transition-state theory on HSE06-D3(BJ)//r²SCAN+rVV10 run on amorphous SiO2 film surface with an areal OH density of 4.1/nm², reaction [C6H5O3P]H* + MoCl5 → [C6H5O3P]MoCl4* + HCl at a full inhibitor layer of phenylphosphonic acid (bound by PhPO3H2 + OH* → PC6H6O3* + H2O; 3.4 per nm²), A = 1.45 nm², P = 10 Pa (remark: not checked against measurements; a chelated product may be lower; from a constrained structure, not a true saddle; one patch of a glass that a learned potential made; the products lie above the transition state; the slab has a lower form; with estimated vibrations) finished: log10 of the net rate per site in s⁻¹ at 250 °C, ignoring competing reactions = -4.8, log10 of the net rate per site in s⁻¹ at 400 °C, ignoring competing reactions = -3.4, log10 of the net rate per site in s⁻¹ at 550 °C, ignoring competing reactions = -2.5